Computed values

RuNiCa2O6 (C2/m)
functional: r2SCAN+U
average Bader volume of Ca: 11.6 Å3
average Bader volume of Ni: 8.2 Å3
average Bader volume of Ru: 9.2 Å3
average Bader volume of O: 12.1 Å3

GaTi4AsN2 (P-6m2)
functional: DFT (r2SCAN)
nearest-neighbour Ti–N distance: 2.09 Å
nearest-neighbour Ti–As distance: 2.57 Å
nearest-neighbour Ti–Ga distance: 2.79 Å

Zn5Ni2 (P4/mbm)
functional: DFT (r2SCAN)
remark: metallic, and in good metals electrons carry most of the heat
ratio of bulk to shear moduli (K/G): 2.81
vl: 4.82 km s⁻¹
sound velocity vT (shear mode): 2.37 km s⁻¹
average sound velocity: 2.66 km s⁻¹
ΘD: 336 K
minimal lattice thermal conductivity (k_min): 0.96 W m-1 K-1

InLuBa2Se5 (Cmc21)
functional: hybrid DFT (HSE06)
calculated lowest direct bandgap: 2.09 eV
calculated Eg^SOC: 1.96 eV
calculated Eg^dir (with SOC): 1.96 eV

AlAu2MgBa (I-4m2)
functional: DFT (r2SCAN)
perceptual lightness L*: 85
a* (CIELAB colour): 2
CIE 1976 b* coordinate: 5
C*ab: 5

SnGa4O8 (C2/m)
functional: DFT (r2SCAN)
hole effective mass mh* at 14° from the (001) normal: 2.5 m₀
effective hole mass parallel to b: 5.3 m₀
hole mass 14° off the a-axis: 14 m₀

Cu6MnTaTe8 (P-4m2)
functional: r2SCAN+rVV10
average volume per atom: 25.3 Å^3/atom

Zn11Ca3 (Immm)
functional: DFT (r2SCAN)
elastic constant C11: 128 GPa
elastic constant C12: 52.0 GPa
elastic constant C13: 24.8 GPa
elastic constant C22: 74.7 GPa
elastic constant C23: 49.8 GPa
elastic constant C33: 114 GPa

Sc6NiSn2 (P-62m)
functional: DFT (r2SCAN)
interband ε2 at 3 eV: 12
interband ε2 at 5 eV: 7.6

KCaSiO4H (P21)
functional: DFT (r2SCAN)
3p orbital population per K atom (occupied states): 5.9
occupied K 3p band center relative to the valence band maximum: -11.30 eV
1s orbital population per H atom (occupied states): 0.4
occupied H 1s band center relative to the valence band maximum: -6.68 eV
3p orbital population per Si atom (occupied states): 0.9
occupied Si 3p band center relative to the valence band maximum: -3.46 eV

IrY4Se2 (Cmcm)
functional: r2SCAN+rVV10
N(EF) with SOC: 0.55 per eV per atom

Mn2BaCs3F9 (P-3m1)
functional: r2SCAN+U
magnetization M: 0.00 μ_B/atom

Y8GeAs4S3 (R-3m)
functional: DFT (r2SCAN)
shear modulus: 58.2 GPa
modulus of elasticity in tension: 142 GPa
Poisson coefficient: 0.22
ρ: 5.20 g/cm^3
bulk modulus (K): 84.0 GPa
AU: 0.47

Hf2ZnGa (Amm2)
functional: DFT (r2SCAN)
magnitude of the Ga quadrupole coupling constant: 26.2 MHz
highest ν_NQR(Ga): 13.1 MHz

Ag2BaBSe4 (I-42m)
functional: DFT (r2SCAN)
elastic constant C11: 96.4 GPa
elastic constant C12: 53.6 GPa
elastic constant C13: 36.4 GPa
elastic constant C33: 57.6 GPa
elastic constant C44: 17.0 GPa
elastic constant C66: 31.2 GPa

V3W3Al (P-1)
functional: DFT (r2SCAN)
bare plasma frequency ωpl: 2.55 eV
vF,rms: 2.11 ×10⁵ m/s
figure of merit ρ0λ: 17.5 ×10⁻¹⁶ Ω m²
minimum plasma energy ħω_p: 2.29 eV
plasma frequency along the direction where it is highest: 2.81 eV
product of resistivity and electron mean free path along the most favourable axis: 14.9 ×10⁻¹⁶ Ω m²